Relaxed structures from a DFT study of interstitial Ni at the C core of the basal 90° Shockley partial in SiC (P63mc)

They can include metastable forms and reference structures, such as a clean host or a free molecule. Learned potentials proposed many of the starting structures, and made any amorphous part.

The defect in the dipole's cell (C448NiSi448), relaxed in r2SCAN:
897
Lattice="19.5304 -20.1947 -1.4829 17.7455 20.1947 1.5496 0 0 12.3107" pbc="T T T"
Si 5.289 -2.254 -0.054
C 19.092 -17.97 -0.022
Si 20.888 -17.345 -0.016
C 20.978 -15.45 0.001
C 15.686 -15.424 -0.009
Si 17.46 -14.801 -0.001
Si 22.77 -14.824 0.008
C 17.499 -12.908 0.017
C 22.813 -12.918 0.028
Si 15.737 -12.276 0.015
Si 21.04 -12.285 0.025
Si 26.388 -12.316 0.046
C 10.431 -10.412 0.022
C 15.738 -10.397 0.031
C 21.053 -10.39 0.041
Si 13.966 -9.779 0.03
Si 19.275 -9.76 0.039
C 8.652 -7.944 0.011
C 13.947 -7.901 0.044
Si 10.425 -7.352 0.035
C 31.811 -5.319 0.031
Si 6.927 -4.858 -0.001
Si 28.181 -4.576 0.037
C 6.976 -2.997 -0.009
C 33.73 -2.813 0.001
C 28.17 -2.602 0.003
Si 31.963 -2.15 -0.017
C 26.4 -10.397 0.052
Si 24.621 -9.747 0.05
C 19.255 -7.864 0.055
C 24.618 -7.83 0.063
C 29.973 -7.827 0.052
Si 15.704 -7.261 0.053
Si 21.027 -7.23 0.062
Si 26.402 -7.178 0.065
C 10.422 -5.499 0.05
C 15.657 -5.379 0.073
C 20.976 -5.339 0.081
C 26.386 -5.257 0.079
Si 12.16 -4.829 0.063
Si 17.405 -4.729 0.08
Si 22.744 -4.692 0.091
C 12.131 -2.949 0.09
C 17.296 -2.837 0.101
C 22.63 -2.799 0.12
Si 10.38 -2.442 0.055
Si 15.504 -2.223 0.106
Si 20.805 -2.186 0.11
Si 26.23 -2.075 0.13
C 15.285 -0.338 0.132
C 20.589 -0.303 0.129
Si 18.785 0.323 0.115
Ni 9.536 -0.498 0.229
Si 13.459 0.268 0.168
Si 24.053 0.371 0.19
C 25.846 -0.219 0.298
C 29.618 -0.195 1.305
C 7.929 -0.509 1.38
Si 31.406 0.386 1.43
Si 18.236 -17.332 1.519
C 23.645 -15.462 1.548
C 18.324 -15.441 1.535
Si 14.831 -14.776 1.532
Si 20.105 -14.81 1.542
Si 7.772 -7.343 1.548
C 7.785 -5.485 1.54
C 4.409 -2.878 1.491
C 30.996 -2.76 1.534
Si 7.842 -2.334 1.509
Si 2.684 -2.214 1.484
Si 34.661 -2.186 1.535
Si 29.208 -2.051 1.502
C 2.85 -0.318 1.463
C 34.866 -0.292 1.498
Si 4.643 0.296 1.456
Si 36.666 0.333 1.516
C 4.9 2.188 1.47
C 31.582 2.275 1.502
Si 6.743 2.785 1.478
Si 33.355 2.882 1.518
Si 28.166 3.023 1.526
C 6.805 4.688 1.508
C 28.179 4.871 1.542
Si 29.948 5.453 1.541
C 12.206 9.773 1.549
Si 10.43 10.435 1.542
C 15.799 12.309 1.534
C 21.099 12.286 1.543
Si 17.583 12.932 1.534
Si 22.87 12.89 1.546
Si 12.241 12.973 1.53
C 17.641 14.825 1.516
C 22.902 14.765 1.53
Si 14.096 15.484 1.509
Si 19.43 15.454 1.515
C 19.544 17.351 1.489
Si 17.799 17.995 1.484
C 14.857 -12.893 1.551
C 20.15 -12.911 1.56
C 25.484 -12.936 1.581
Si 13.092 -12.27 1.551
Si 18.382 -12.282 1.559
Si 23.709 -12.29 1.572
C 13.09 -10.404 1.565
C 18.39 -10.394 1.574
C 23.725 -10.386 1.585
Si 11.315 -9.803 1.564
Si 16.616 -9.765 1.573
Si 21.943 -9.752 1.583
Si 27.292 -9.747 1.594
C 11.306 -7.941 1.572
C 16.594 -7.876 1.589
C 21.932 -7.849 1.599
C 27.297 -7.819 1.601
Si 13.06 -7.298 1.585
Si 18.358 -7.243 1.596
Si 23.71 -7.209 1.605
Si 29.08 -7.172 1.59
C 13.028 -5.425 1.606
C 18.305 -5.356 1.615
C 23.671 -5.31 1.623
C 29.093 -5.237 1.578
Si 9.543 -4.885 1.583
Si 14.763 -4.753 1.614
Si 20.063 -4.714 1.623
Si 30.923 -4.661 1.567
Si 25.45 -4.645 1.629
C 9.555 -3.025 1.617
C 14.666 -2.861 1.64
C 19.948 -2.821 1.646
Si 18.142 -2.201 1.642
C 10.498 2.092 1.639
C 15.946 2.2 1.631
C 21.255 2.231 1.638
C 26.431 2.392 1.637
Si 12.299 2.759 1.628
Si 17.708 2.838 1.627
Si 22.992 2.88 1.641
C 12.236 4.665 1.591
C 17.619 4.727 1.603
C 22.925 4.764 1.608
Si 8.621 5.275 1.554
Si 14.02 5.327 1.593
Si 19.383 5.367 1.603
Si 24.666 5.435 1.595
C 8.635 7.213 1.55
C 13.992 7.236 1.574
C 19.342 7.26 1.582
C 24.645 7.305 1.578
C 29.955 7.322 1.559
Si 12.203 7.857 1.564
Si 17.56 7.88 1.576
Si 22.871 7.899 1.58
Si 28.181 7.925 1.562
C 17.552 9.771 1.558
C 22.858 9.772 1.566
Si 15.777 10.406 1.551
Si 21.089 10.4 1.56
Si 26.4 10.386 1.568
C 25.357 -2.745 1.666
Si 12.88 -2.26 1.654
Si 23.496 -2.155 1.663
C 12.583 -0.386 1.726
C 17.939 -0.316 1.654
C 23.228 -0.277 1.715
Si 16.127 0.307 1.661
Si 21.43 0.34 1.672
Si 10.664 0.176 1.88
Si 26.626 0.547 1.88
Si 28.83 0.55 2.808
Si 7.329 0.228 2.883
C 6.988 -2.986 3.042
Si 5.304 -2.251 3.025
C 5.496 -0.351 2.982
C 32.229 -0.263 2.983
Si 2.021 0.324 3.003
Si 34.026 0.349 3.032
C 7.636 2.124 3.011
C 2.217 2.216 3.009
C 29.007 2.397 3.044
Si 4.029 2.836 3.01
Si 30.765 2.945 3.048
Si 5.919 5.346 3.045
C 16.886 17.362 3.029
C 19.089 -17.968 3.06
Si 20.884 -17.34 3.066
C 15.686 -15.424 3.068
C 20.975 -15.446 3.081
Si 17.459 -14.8 3.076
Si 22.767 -14.818 3.088
C 17.498 -12.907 3.094
C 22.811 -12.914 3.107
Si 15.736 -12.276 3.093
Si 21.039 -12.283 3.103
Si 26.387 -12.308 3.125
C 10.43 -10.413 3.099
C 15.738 -10.396 3.108
C 21.053 -10.388 3.118
C 26.4 -10.392 3.13
Si 13.966 -9.779 3.107
Si 19.274 -9.759 3.117
Si 24.62 -9.745 3.128
C 8.651 -7.947 3.089
C 13.947 -7.901 3.12
C 19.256 -7.863 3.132
C 24.618 -7.829 3.141
C 29.973 -7.827 3.13
Si 10.421 -7.346 3.107
Si 15.703 -7.259 3.129
Si 21.027 -7.23 3.139
Si 26.401 -7.177 3.143
C 10.412 -5.492 3.12
C 15.655 -5.376 3.148
C 31.811 -5.318 3.109
Si 6.928 -4.847 3.067
Si 12.142 -4.812 3.145
Si 28.181 -4.576 3.114
C 33.73 -2.813 3.08
C 28.17 -2.602 3.08
Si 31.963 -2.15 3.061
C 34.198 2.239 3.056
Si 9.522 2.683 3.135
C 9.518 4.622 3.113
C 14.939 4.708 3.137
C 20.281 4.74 3.146
C 25.547 4.835 3.135
C 30.811 4.818 3.075
Si 11.316 5.289 3.122
Si 16.713 5.353 3.137
Si 22.034 5.385 3.143
Si 27.302 5.469 3.091
C 11.309 7.215 3.105
C 16.673 7.252 3.117
C 21.999 7.271 3.122
C 27.296 7.33 3.1
Si 9.529 7.862 3.09
Si 14.885 7.871 3.11
Si 20.222 7.886 3.118
Si 25.522 7.917 3.113
C 9.537 9.786 3.081
C 14.883 9.771 3.092
C 20.208 9.769 3.101
C 25.513 9.778 3.108
Si 13.105 10.414 3.085
Si 18.438 10.404 3.095
Si 23.74 10.392 3.103
C 13.126 12.326 3.071
C 18.456 12.299 3.076
C 23.743 12.266 3.088
Si 14.918 12.943 3.069
Si 20.231 12.919 3.078
C 14.972 14.84 3.052
C 20.281 14.807 3.061
Si 22.06 15.422 3.065
Si 16.774 15.465 3.051
C 20.976 -5.339 3.158
C 26.387 -5.256 3.157
Si 17.403 -4.728 3.156
Si 22.745 -4.692 3.168
C 12.082 -2.928 3.182
C 17.292 -2.836 3.176
C 22.631 -2.798 3.197
Si 10.313 -2.386 3.207
Si 15.497 -2.218 3.179
Si 20.806 -2.186 3.187
Si 26.23 -2.075 3.208
C 15.272 -0.334 3.203
C 20.592 -0.302 3.205
Si 13.434 0.274 3.234
Si 18.789 0.324 3.189
C 13.25 2.167 3.173
C 18.615 2.217 3.169
C 23.87 2.262 3.186
Si 15.024 2.816 3.163
Si 20.364 2.854 3.171
Si 25.572 2.974 3.173
Si 24.054 0.371 3.268
C 25.847 -0.219 3.376
C 9.872 -0.568 3.536
C 8.286 -0.546 4.217
C 29.616 -0.195 4.383
Si 7.881 -2.381 4.545
C 2.877 -0.315 4.538
Si 4.686 0.303 4.513
Si 31.405 0.386 4.507
C 4.908 2.197 4.544
Si 6.751 2.795 4.54
C 17.969 19.891 4.548
Si 18.233 -17.33 4.598
C 23.647 -15.459 4.625
C 18.322 -15.439 4.614
Si 14.831 -14.776 4.61
Si 20.103 -14.807 4.621
C 14.857 -12.893 4.628
C 20.149 -12.909 4.639
Si 13.092 -12.27 4.628
Si 18.382 -12.281 4.637
C 13.089 -10.404 4.642
Si 11.315 -9.803 4.639
C 11.305 -7.94 4.644
Si 7.768 -7.347 4.623
C 7.78 -5.494 4.612
Si 30.923 -4.661 4.644
C 4.416 -2.878 4.566
C 30.995 -2.76 4.612
Si 2.692 -2.212 4.562
Si 34.659 -2.186 4.616
Si 29.207 -2.051 4.58
C 34.862 -0.292 4.581
Si 36.66 0.334 4.602
C 31.581 2.275 4.58
Si 33.354 2.883 4.596
Si 28.166 3.023 4.604
C 6.806 4.697 4.585
C 28.179 4.871 4.619
Si 8.62 5.291 4.635
Si 29.948 5.453 4.618
C 8.634 7.222 4.63
C 29.955 7.322 4.637
Si 12.204 7.862 4.641
Si 28.181 7.924 4.64
C 12.207 9.776 4.626
C 17.551 9.771 4.636
C 22.858 9.771 4.644
Si 10.43 10.437 4.62
Si 15.776 10.407 4.629
Si 21.089 10.399 4.638
Si 26.4 10.385 4.646
C 15.798 12.308 4.612
C 21.099 12.285 4.62
Si 17.582 12.931 4.612
Si 22.87 12.89 4.624
Si 12.241 12.973 4.608
C 17.638 14.823 4.595
C 22.903 14.763 4.608
Si 14.096 15.484 4.588
Si 19.426 15.451 4.597
C 19.534 17.347 4.577
Si 17.793 17.995 4.569
C 25.483 -12.932 4.658
Si 23.708 -12.287 4.65
C 18.39 -10.393 4.652
C 23.725 -10.384 4.663
Si 16.616 -9.765 4.65
Si 21.943 -9.752 4.661
Si 27.292 -9.745 4.673
C 16.595 -7.876 4.665
C 21.932 -7.849 4.676
C 27.297 -7.818 4.679
Si 13.059 -7.297 4.658
Si 18.358 -7.243 4.673
Si 23.71 -7.208 4.683
Si 29.08 -7.171 4.668
C 13.027 -5.424 4.677
C 18.306 -5.356 4.69
C 23.671 -5.31 4.701
C 29.093 -5.237 4.656
Si 9.542 -4.913 4.667
Si 14.762 -4.753 4.688
Si 20.064 -4.713 4.7
Si 25.45 -4.645 4.706
C 9.554 -3.085 4.717
C 14.666 -2.86 4.713
C 19.949 -2.821 4.721
C 25.358 -2.745 4.743
Si 12.881 -2.259 4.724
Si 18.144 -2.201 4.715
Si 23.496 -2.155 4.741
C 17.944 -0.316 4.726
Si 16.134 0.31 4.726
Si 21.431 0.34 4.749
C 10.512 2.089 4.709
C 15.951 2.203 4.704
C 21.256 2.232 4.715
C 26.431 2.392 4.715
Si 12.309 2.769 4.7
Si 17.711 2.839 4.702
Si 22.992 2.88 4.718
C 12.239 4.671 4.668
C 17.621 4.728 4.68
C 22.925 4.764 4.686
Si 14.024 5.331 4.67
Si 19.384 5.368 4.68
Si 24.666 5.435 4.673
C 13.993 7.239 4.651
C 19.343 7.26 4.66
C 24.645 7.305 4.656
Si 17.561 7.88 4.654
Si 22.871 7.898 4.658
C 12.595 -0.376 4.799
C 23.229 -0.277 4.792
Si 10.714 0.191 4.931
Si 26.625 0.547 4.958
Si 7.482 0.22 5.798
Si 28.83 0.55 5.886
C 5.604 -0.351 5.995
C 19.089 -17.967 6.135
Si 20.885 -17.338 6.14
C 15.685 -15.423 6.146
Si 6.934 -4.847 6.136
C 7.007 -2.976 6.102
Si 5.327 -2.249 6.083
Si 31.961 -2.15 6.139
C 32.226 -0.263 6.061
Si 2.043 0.326 6.076
Si 34.021 0.35 6.111
C 7.674 2.122 6.053
C 2.222 2.219 6.085
C 34.196 2.24 6.135
C 29.006 2.397 6.122
Si 4.035 2.84 6.081
Si 30.764 2.945 6.126
Si 5.919 5.353 6.118
C 13.126 12.327 6.149
Si 14.918 12.943 6.148
C 14.972 14.839 6.131
C 20.283 14.807 6.139
Si 22.062 15.423 6.14
Si 16.773 15.464 6.131
C 16.884 17.362 6.112
C 20.975 -15.445 6.157
Si 17.458 -14.8 6.154
Si 22.768 -14.819 6.165
C 17.498 -12.907 6.172
C 22.812 -12.915 6.185
Si 15.736 -12.276 6.171
Si 21.039 -12.283 6.182
Si 26.388 -12.31 6.204
C 10.43 -10.413 6.176
C 15.738 -10.397 6.185
C 21.053 -10.388 6.196
C 26.4 -10.394 6.209
Si 13.966 -9.78 6.183
Si 19.274 -9.759 6.194
Si 24.62 -9.745 6.206
C 8.651 -7.946 6.167
C 13.948 -7.902 6.195
C 19.256 -7.863 6.209
C 24.618 -7.829 6.219
C 29.973 -7.826 6.208
Si 10.425 -7.356 6.185
Si 15.704 -7.261 6.204
Si 21.027 -7.23 6.217
Si 26.401 -7.177 6.221
C 10.421 -5.508 6.199
C 15.658 -5.378 6.222
C 20.977 -5.339 6.235
C 26.386 -5.256 6.235
C 31.81 -5.318 6.187
Si 12.15 -4.822 6.218
Si 17.405 -4.729 6.231
Si 22.745 -4.692 6.245
Si 28.181 -4.576 6.192
C 33.727 -2.813 6.158
C 28.17 -2.602 6.158
Si 15.508 -2.22 6.249
C 13.264 2.172 6.244
C 18.615 2.217 6.246
Si 9.55 2.698 6.199
Si 15.035 2.821 6.238
Si 20.365 2.854 6.248
C 9.528 4.631 6.188
C 14.943 4.712 6.214
C 20.281 4.741 6.224
C 25.547 4.835 6.213
C 30.811 4.818 6.152
Si 11.323 5.297 6.199
Si 16.716 5.356 6.214
Si 22.035 5.385 6.221
Si 27.301 5.469 6.169
C 11.312 7.22 6.183
C 16.675 7.254 6.195
C 21.999 7.271 6.2
C 27.296 7.329 6.177
Si 9.531 7.867 6.169
Si 14.887 7.873 6.188
Si 20.222 7.886 6.196
Si 25.522 7.917 6.191
C 9.538 9.789 6.16
C 14.883 9.772 6.171
C 20.209 9.77 6.179
C 25.513 9.778 6.186
Si 13.105 10.415 6.164
Si 18.438 10.404 6.172
Si 23.739 10.39 6.181
C 18.456 12.3 6.154
C 23.74 12.262 6.166
Si 20.232 12.919 6.156
C 12.101 -2.937 6.254
C 17.298 -2.837 6.25
C 22.632 -2.799 6.274
Si 10.338 -2.405 6.265
Si 20.807 -2.186 6.263
Si 26.23 -2.075 6.286
C 15.298 -0.334 6.267
C 20.593 -0.303 6.281
Si 13.485 0.279 6.289
Si 18.791 0.324 6.264
Si 24.053 0.371 6.346
C 23.87 2.262 6.264
Si 25.571 2.974 6.251
C 9.924 -0.569 6.539
C 25.846 -0.219 6.454
C 8.351 -0.557 7.164
C 29.615 -0.195 7.461
C 4.445 -2.865 7.641
Si 7.911 -2.374 7.605
Si 2.713 -2.211 7.635
C 2.926 -0.314 7.6
Si 4.757 0.302 7.558
Si 31.403 0.387 7.586
C 4.929 2.196 7.608
Si 6.764 2.805 7.59
C 6.814 4.699 7.65
Si 17.799 17.996 7.648
C 17.983 19.893 7.626
Si 18.235 -17.33 7.674
C 23.65 -15.465 7.698
C 18.323 -15.439 7.691
Si 14.831 -14.776 7.688
Si 20.104 -14.809 7.698
C 14.857 -12.894 7.706
C 20.149 -12.91 7.717
C 25.486 -12.942 7.735
Si 13.093 -12.272 7.706
Si 18.382 -12.282 7.715
Si 23.711 -12.292 7.728
C 13.091 -10.406 7.719
C 18.39 -10.393 7.73
C 23.726 -10.387 7.741
Si 11.317 -9.808 7.716
Si 16.616 -9.766 7.728
Si 21.944 -9.753 7.739
C 11.31 -7.949 7.721
C 16.595 -7.877 7.742
Si 7.769 -7.342 7.702
Si 13.063 -7.303 7.734
Si 29.08 -7.172 7.746
C 7.784 -5.482 7.69
C 29.093 -5.237 7.734
Si 9.552 -4.921 7.736
Si 30.923 -4.661 7.722
C 30.995 -2.76 7.69
Si 34.659 -2.186 7.692
Si 29.206 -2.051 7.658
C 34.862 -0.291 7.655
Si 36.661 0.336 7.673
C 31.581 2.275 7.658
Si 33.353 2.883 7.674
Si 28.166 3.023 7.682
C 12.246 4.675 7.745
C 28.179 4.871 7.697
Si 8.628 5.292 7.71
Si 14.029 5.334 7.747
Si 29.948 5.453 7.696
C 8.636 7.222 7.708
C 13.995 7.24 7.729
C 19.343 7.261 7.738
C 24.645 7.305 7.734
C 29.955 7.322 7.714
Si 12.206 7.863 7.72
Si 17.561 7.881 7.732
Si 22.871 7.898 7.736
Si 28.181 7.924 7.717
C 12.207 9.777 7.705
C 17.552 9.772 7.715
C 22.858 9.771 7.722
Si 10.43 10.437 7.699
Si 15.777 10.407 7.707
Si 21.09 10.4 7.716
Si 26.399 10.385 7.724
C 15.799 12.309 7.69
C 21.101 12.286 7.698
Si 17.583 12.932 7.69
Si 22.872 12.891 7.701
Si 12.241 12.973 7.686
C 17.641 14.824 7.673
C 22.908 14.767 7.684
Si 14.095 15.484 7.666
Si 19.431 15.453 7.674
C 19.544 17.35 7.656
Si 27.293 -9.747 7.751
C 21.932 -7.85 7.754
C 27.297 -7.819 7.757
Si 18.359 -7.244 7.75
Si 23.71 -7.209 7.761
C 13.036 -5.431 7.751
C 18.306 -5.357 7.768
C 23.671 -5.31 7.779
Si 14.771 -4.758 7.764
Si 20.065 -4.714 7.777
Si 25.45 -4.645 7.784
C 9.576 -3.089 7.777
C 14.685 -2.866 7.786
C 19.951 -2.822 7.798
C 25.357 -2.745 7.821
Si 12.91 -2.269 7.788
Si 18.148 -2.202 7.791
Si 23.495 -2.156 7.819
C 12.674 -0.382 7.838
C 17.95 -0.317 7.802
Si 16.146 0.309 7.8
Si 21.429 0.34 7.827
C 10.538 2.082 7.766
C 15.953 2.202 7.782
C 21.255 2.231 7.793
C 26.43 2.392 7.792
Si 12.327 2.776 7.773
Si 17.713 2.84 7.78
Si 22.991 2.879 7.796
C 17.622 4.728 7.758
C 22.924 4.764 7.764
Si 19.385 5.368 7.758
Si 24.666 5.435 7.751
C 23.227 -0.277 7.87
Si 10.853 0.184 7.897
Si 26.625 0.547 8.036
Si 7.503 0.306 8.721
Si 28.829 0.55 8.964
C 5.663 -0.342 9.074
C 32.227 -0.263 9.139
Si 2.047 0.326 9.133
C 7.683 2.155 9.115
C 19.092 -17.969 9.21
Si 20.89 -17.343 9.214
C 15.686 -15.424 9.224
C 20.978 -15.449 9.234
Si 17.459 -14.8 9.232
Si 22.771 -14.824 9.241
C 17.499 -12.907 9.25
Si 15.737 -12.276 9.248
C 8.652 -7.947 9.243
Si 6.952 -4.826 9.221
C 7.057 -2.924 9.206
C 33.728 -2.813 9.235
C 28.17 -2.602 9.236
Si 5.357 -2.237 9.167
Si 31.962 -2.15 9.216
Si 34.023 0.35 9.187
C 2.226 2.218 9.154
C 34.197 2.24 9.212
C 29.006 2.397 9.2
Si 4.041 2.834 9.152
Si 30.764 2.945 9.204
C 30.811 4.818 9.23
Si 5.925 5.338 9.197
Si 27.302 5.469 9.247
Si 9.532 7.863 9.248
C 9.538 9.787 9.238
C 14.883 9.771 9.249
Si 13.105 10.414 9.242
C 13.126 12.327 9.227
C 18.459 12.302 9.232
C 23.743 12.266 9.244
Si 14.919 12.943 9.225
Si 20.236 12.923 9.233
C 14.972 14.84 9.208
C 20.292 14.812 9.216
Si 22.074 15.431 9.216
Si 16.773 15.465 9.208
C 16.884 17.362 9.187
C 22.813 -12.919 9.261
Si 21.04 -12.285 9.259
Si 26.389 -12.316 9.28
C 10.431 -10.412 9.255
C 15.739 -10.397 9.263
C 21.054 -10.39 9.274
C 26.401 -10.397 9.286
Si 13.967 -9.781 9.261
Si 19.275 -9.76 9.272
Si 24.621 -9.747 9.284
C 13.948 -7.903 9.274
C 19.255 -7.864 9.288
C 24.618 -7.83 9.297
C 29.973 -7.827 9.285
Si 10.43 -7.365 9.259
Si 15.705 -7.263 9.283
Si 21.027 -7.231 9.295
Si 26.401 -7.178 9.299
C 10.431 -5.521 9.268
C 15.66 -5.381 9.3
C 20.976 -5.339 9.314
C 26.386 -5.257 9.313
C 31.81 -5.319 9.264
Si 12.163 -4.836 9.293
Si 17.408 -4.731 9.309
Si 22.745 -4.692 9.324
Si 28.18 -4.576 9.27
C 12.132 -2.951 9.323
C 17.305 -2.839 9.328
Si 10.375 -2.456 9.317
Si 15.518 -2.224 9.327
Si 20.806 -2.187 9.343
C 15.315 -0.338 9.342
Si 18.786 0.323 9.346
C 13.266 2.166 9.323
C 18.613 2.215 9.325
C 23.87 2.262 9.342
Si 9.571 2.689 9.268
Si 15.035 2.82 9.318
Si 20.364 2.853 9.327
Si 25.571 2.974 9.329
C 9.536 4.623 9.262
C 14.943 4.711 9.292
C 20.28 4.74 9.302
C 25.547 4.835 9.291
Si 11.327 5.295 9.277
Si 16.716 5.355 9.293
Si 22.034 5.385 9.299
C 11.313 7.218 9.26
C 16.675 7.253 9.273
C 21.999 7.271 9.278
C 27.296 7.33 9.255
Si 14.887 7.872 9.267
Si 20.223 7.887 9.275
Si 25.522 7.917 9.269
C 20.21 9.771 9.258
C 25.513 9.777 9.263
Si 18.44 10.406 9.251
Si 23.74 10.392 9.259
C 22.63 -2.799 9.353
Si 26.229 -2.075 9.364
C 10.145 -0.563 9.442
C 20.59 -0.303 9.362
Si 13.511 0.276 9.361
Si 24.052 0.371 9.424
C 25.845 -0.219 9.532
C 8.763 -0.341 9.819
C 29.616 -0.195 10.539
Si 4.715 0.302 10.629
C 4.433 -2.866 10.704
Si 2.702 -2.211 10.701
Si 29.207 -2.051 10.736
C 2.896 -0.315 10.654
C 34.867 -0.292 10.73
Si 36.667 0.334 10.746
Si 31.404 0.387 10.663
C 4.919 2.187 10.682
C 31.581 2.275 10.736
Si 6.76 2.761 10.69
C 6.815 4.673 10.73
C 17.642 14.825 10.749
Si 14.095 15.484 10.743
Si 19.432 15.454 10.748
C 19.546 17.35 10.722
Si 17.801 17.996 10.718
C 17.986 19.893 10.689
Si 18.237 -17.332 10.751
C 23.65 -15.47 10.777
C 18.324 -15.441 10.768
Si 14.831 -14.776 10.765
Si 20.106 -14.811 10.775
C 14.857 -12.893 10.784
C 20.15 -12.912 10.794
C 25.486 -12.945 10.811
Si 13.092 -12.271 10.784
Si 18.383 -12.282 10.792
Si 23.711 -12.294 10.805
C 13.09 -10.405 10.798
C 18.391 -10.394 10.807
C 23.726 -10.388 10.818
Si 11.316 -9.805 10.797
Si 16.616 -9.766 10.806
Si 21.944 -9.754 10.817
Si 27.293 -9.749 10.828
C 11.307 -7.943 10.805
C 16.594 -7.877 10.822
C 21.932 -7.85 10.832
C 27.298 -7.82 10.834
Si 7.769 -7.345 10.778
Si 13.063 -7.304 10.815
Si 18.358 -7.244 10.829
Si 23.71 -7.209 10.838
Si 29.08 -7.172 10.823
C 7.785 -5.486 10.771
C 13.037 -5.432 10.833
C 18.305 -5.357 10.848
C 29.093 -5.237 10.811
Si 9.562 -4.944 10.805
Si 14.775 -4.761 10.843
Si 30.923 -4.661 10.8
C 9.595 -3.122 10.826
C 30.995 -2.76 10.768
Si 7.904 -2.457 10.821
Si 34.661 -2.186 10.767
C 10.529 2.05 10.847
Si 33.354 2.883 10.752
Si 28.166 3.023 10.76
C 12.241 4.665 10.823
C 17.62 4.726 10.837
C 22.924 4.764 10.842
C 28.179 4.871 10.775
Si 8.626 5.275 10.788
Si 14.025 5.328 10.826
Si 19.384 5.367 10.836
Si 24.666 5.435 10.829
Si 29.948 5.453 10.774
C 8.636 7.212 10.784
C 13.993 7.236 10.807
C 19.342 7.26 10.816
C 24.645 7.305 10.811
C 29.955 7.322 10.792
Si 12.204 7.859 10.799
Si 17.561 7.88 10.81
Si 22.871 7.899 10.813
Si 28.181 7.924 10.795
C 12.207 9.774 10.783
C 17.552 9.772 10.792
C 22.859 9.771 10.799
Si 10.43 10.436 10.777
Si 15.777 10.407 10.785
Si 21.092 10.403 10.793
Si 26.399 10.384 10.801
C 15.8 12.309 10.767
C 21.105 12.292 10.776
Si 17.584 12.932 10.767
Si 22.878 12.899 10.778
Si 12.241 12.973 10.764
C 22.921 14.782 10.761
C 23.67 -5.31 10.857
Si 20.064 -4.714 10.856
Si 25.45 -4.645 10.862
C 14.697 -2.873 10.865
C 19.949 -2.821 10.879
C 25.357 -2.745 10.899
Si 12.93 -2.28 10.87
Si 18.144 -2.203 10.874
Si 23.495 -2.156 10.897
C 12.723 -0.399 10.911
C 17.941 -0.318 10.887
C 23.227 -0.277 10.948
Si 16.132 0.306 10.891
Si 21.428 0.34 10.906
C 15.947 2.199 10.865
C 21.255 2.231 10.871
C 26.431 2.392 10.87
Si 12.316 2.76 10.854
Si 17.709 2.837 10.861
Si 22.991 2.879 10.874
Si 10.916 0.109 10.989
C 8.277 -0.631 11.072
Si 26.625 0.547 11.113
Si 28.83 0.55 12.042
C 5.407 -0.356 12.199
C 32.229 -0.263 12.215
Si 7.174 0.224 12.25
Si 2.045 0.32 12.215
C 7.615 2.106 12.243
C 2.225 2.212 12.233
Si 4.039 2.827 12.235
Si 34.026 0.349 12.264
C 34.198 2.239 12.289
C 29.007 2.397 12.277
Si 30.764 2.945 12.282
C 9.519 4.598 12.338
C 30.811 4.818 12.308
Si 5.925 5.333 12.273
Si 27.301 5.47 12.324
C 11.308 7.21 12.337
C 27.296 7.33 12.333
Si 9.53 7.859 12.324
Si 14.885 7.87 12.344
Si 25.522 7.917 12.346
C 9.537 9.784 12.315
C 14.883 9.77 12.326
C 20.21 9.771 12.334
C 25.513 9.779 12.341
Si 13.105 10.413 12.319
Si 18.439 10.405 12.328
Si 23.74 10.391 12.336
C 13.126 12.326 12.305
C 18.459 12.301 12.309
C 23.742 12.266 12.321
Si 14.919 12.943 12.303
Si 20.235 12.922 12.311
C 14.973 14.84 12.285
C 20.289 14.812 12.292
Si 22.07 15.43 12.291
Si 16.774 15.465 12.284
C 16.887 17.363 12.261
C 13.249 2.16 12.409
C 18.613 2.215 12.403
C 23.87 2.262 12.419
Si 9.53 2.64 12.357
Si 15.024 2.813 12.399
Si 20.363 2.853 12.405
Si 25.571 2.974 12.407
C 14.938 4.706 12.371
C 20.28 4.74 12.379
C 25.547 4.835 12.368
Si 11.314 5.28 12.354
Si 16.713 5.352 12.371
Si 22.034 5.385 12.376
C 16.673 7.251 12.351
C 21.999 7.271 12.355
Si 20.222 7.886 12.351
C 17.984 19.891 13.767
